Calculated properties

Formula, Space group, Case, Method, Remark, Result
BaCo2F6, P-31m, +2.4% uniaxial strain along [11-20], MACE-MPA-0 (machine-learned potential), -, lowest Γ-point phonon frequency excluding acoustic modes (imaginary reported as negative) 79.69 1/cm
WSn3S6Te2, "P3m1, #156", in the WMo3S6Te2 lattice, rVV10, -, lowest Γ-point phonon frequency excluding acoustic modes (imaginary reported as negative) 16.13 1/cm
Mg6Se2TeS3, "P1, #1", -, PBEsol, -, lowest Γ-point phonon frequency excluding acoustic modes (imaginary reported as negative) 54.78 1/cm; average electronic part of the relative permittivity 4.687; polarization-averaged long-wavelength refractive index 2.165
Ag2ZnSiSSe3, "Cm, #8", -2.4% (100) biaxial strain, r2SCAN, -, lowest Γ-point phonon frequency excluding acoustic modes (imaginary reported as negative) 37.09 1/cm
Co2Si (dicobalt silicide), "Fm-3m, #225", -, r2SCAN, -, lowest Γ-point phonon frequency excluding acoustic modes (imaginary reported as negative) 240.3 1/cm
SnS2 (tin disulfide), "R-3m, #166", -, rVV10, -, lowest Γ-point phonon frequency excluding acoustic modes (imaginary reported as negative) 179.9 1/cm
GaSb3As4, "P-3m1, #164", in the GaAl3As4 lattice, r2SCAN, -, lowest Γ-point phonon frequency excluding acoustic modes (imaginary reported as negative) 63.62 1/cm
CuAlSe2 (copper aluminum diselenide), "P42/m, #84", +2.25% (001) biaxial strain, SOGGA, -, lowest Γ-point phonon frequency excluding acoustic modes (imaginary reported as negative) 44.33 1/cm
alpha-As2Te3, C2/m, -, PET-MAD-S 1.6+D3(BJ) (machine-learned potential), -, lowest Γ-point phonon frequency excluding acoustic modes (imaginary reported as negative) 36.45 1/cm
BaPdCuGa, "R3m, #160", -, rev-vdW-DF2, -, lowest Γ-point phonon frequency excluding acoustic modes (imaginary reported as negative) 57.58 1/cm
hcp gold, "P63/mmc, #194", -, PBEsol, -, lowest Γ-point phonon frequency excluding acoustic modes (imaginary reported as negative) 43.05 1/cm
Sn2PtS4Se2, "C2/m, #12", +0.5% (100) biaxial strain, r²SCAN+D3(BJ), -, lowest Γ-point phonon frequency excluding acoustic modes (imaginary reported as negative) 56.73 1/cm
ZrSi5C6, "R3, #146", in the TiSi5C6 lattice, r2SCAN, -, lowest Γ-point phonon frequency excluding acoustic modes (imaginary reported as negative) 150.5 1/cm; average electronic part of the relative permittivity 8.284; polarization-averaged long-wavelength refractive index 2.878; linear birefringence (e-ray index minus o-ray index) 0.051
Mg4ZnO5, "Immm, #71", -, PET-OMat-S (machine-learned potential), -, lowest Γ-point phonon frequency excluding acoustic modes (imaginary reported as negative) 130.1 1/cm; average κL at 300 K 14.14 W/m·K; Tr(κL)/3 at 300 K with zero isotopic mass variance 14.61 W/m·K
Th4N4I3Br, "I4mm, #107", -, r2SCAN, -, lowest Γ-point phonon frequency excluding acoustic modes (imaginary reported as negative) 55.84 1/cm; average electronic part of the relative permittivity 5.195; polarization-averaged long-wavelength refractive index 2.279; linear birefringence (e-ray index minus o-ray index) -0.324
D022 Mn3Ge, -, -, CHGNet 0.3.0 (machine-learned potential), not the ground state, lowest Γ-point phonon frequency excluding acoustic modes (imaginary reported as negative) 71.67 1/cm